Mn3FePb2F12 (C2, #5) was studied in SevenNet-l3i5 (machine-learned potential), where its volume equals 16.1 Å³/atom.

Mn2Ru3Zn (P-3m1) was studied in PET-OMat-S (machine-learned potential), where its lowest ω_opt(Γ) (< 0 if imaginary) equals 82.17 cm⁻¹.

Within SevenNet-l3i5 (machine-learned potential), Cd4ZnSe3STe (C2, #5) (C2 ordering, 40% unlike pairs) is found to have a heat of formation of -0.60 eV/atom.

Within HSE06, CrCl2 (P21, #4) is found to have a computed bandgap of 3.57 eV.

Y3FeIn (Pm-3m) was studied in PBEsol, where its volume equals 25.9 Å³/atom.

Within HSE06, AgAlGeO4 (I-4, #82) (I-4 ordering, 100% unlike pairs) is found to have a volume of 14.5 Å³/atom.

Rb3KZn2Pb2 (Pm, #6) (-2.25% biaxial strain parallel to (001)) was studied in r²SCAN, where its longest center-to-vertex distance in the Zn coordination polyhedron equals 2.656 Å and its strain perpendicular to the (001) plane equals 3.204 %.

Within HSE06, Mg3HgTi4N8 (P1, #1) is found to have a computed bandgap of 2.78 eV.

Mn2Co4SiGe (P4/mmm, #123) (+2% biaxial strain parallel to (001)) was studied in MACE-MPA-0 (machine-learned potential), where its E_strain equals 6.388 meV atom⁻¹ and its average in-plane stress (tensile positive) equals 4.522 GPa.

TaNb5W4Co2 (I4mm) was studied in PBEsol, where its volume equals 15.7 Å³/atom.

SrAg2Se2 (C2/c, #15) (fixed SrAg2Te2 cell) was studied in HSE06, where its computed smallest valence-to-conduction band gap at the same k-point equals 1.233 eV and its directionally averaged hole effective mass (harmonic mean) equals 0.501 m0.

Ti2RuNiP2 (I-42d, #122) was studied in BLYP, where its electron band mass equals 1.20 m0.